| Crystal | Method | Calculated electronic band gap [eV] | lab value |
|---|---|---|---|
| ZnSe | AM05 | 1.29 | band gap = 2.58 eV (298 K) |